Calculated properties

Task: estimate the DFT (PBEsol) result for RbKNaSb (space group P63mc) (remark: without LO-TO splitting).
Answer: maximum zone-center phonon frequency (no LO-TO splitting) 150 1/cm

Q: What does DFT-LDA give for GeBi2Sb2Se7 (space group P-3m1) (remark: without LO-TO splitting)?
A: The maximum zone-center phonon frequency (no LO-TO splitting) is 205 1/cm.

Task: estimate the MACE-MPA-0 (machine-learned potential) result for Ge2ZrTiO6 (space group Pm, #6) (remark: without LO-TO splitting).
Answer: maximum zone-center phonon frequency (no LO-TO splitting) 671 1/cm

Q: What does MACE-MPA-0 (machine-learned potential) give for MgBe3SeTe3 (space group Amm2, #38) (remark: without LO-TO splitting)?
A: The maximum zone-center phonon frequency (no LO-TO splitting) is 501 1/cm.